intermetallic HfPdPb (space group #63) (pressure: 10 GPa) was studied in DFT-PBEsol (remark: doubtful: the average over energy may be far from the value at the Fermi level itself, and can even change the other way), where its density of states within about 0.4 eV of the Fermi level equals 0.582 states/eV per atom.

cobalt nickel silicide (Co4NiSi10) (space group #71) (+1.6% isotropic strain within the (001) plane) was studied in DFT-r2SCAN, where its density of states within about 0.4 eV of the Fermi level equals 0.279 states/eV per atom and its mean in-plane stress, positive in tension equals 4.815 GPa.

Within DFT-PBE, intermetallic WTiAl10 (space group #149) (remark: doubtful) is found to have a density of states within about 0.4 eV of the Fermi level of 0.468 states/eV per atom.

SnGe4Pb (space group C2) was studied in revPBE, where its density of states within about 0.4 eV of the Fermi level equals 0.354 states/eV per atom.

Within PBE+U, WS3 (tungsten trisulfide) (space group #191) is found to have a density of states within about 0.4 eV of the Fermi level of 0.433 states/eV per atom.

Within rev-vdW-DF2, tungsten titanium molybdenum telluride (WTiMo2Te8) (space group #8) (+1% isotropic strain within the (100) plane) is found to have a density of states within about 0.4 eV of the Fermi level of 0.427 states/eV per atom, an energy relative to the unstrained cell of 1.730 meV/atom and a mean in-plane stress, positive in tension of 1.204 GPa.

Within DFT-r2SCAN, hafnium titanium niobium nitride (HfTiNbN3) (space group #107) is found to have a density of states within about 0.4 eV of the Fermi level of 0.387 states/eV per atom.

Within DFT-r2SCAN, hafnium zirconium niobium nitride (HfZr4NbN6) (space group #8) (+3% (001) biaxial strain, out-of-plane dimension fixed) is found to have a density of states within about 0.4 eV of the Fermi level of 0.367 states/eV per atom, an energy relative to the unstrained cell of 39.41 meV/atom and a mean in-plane stress, positive in tension of 16.91 GPa.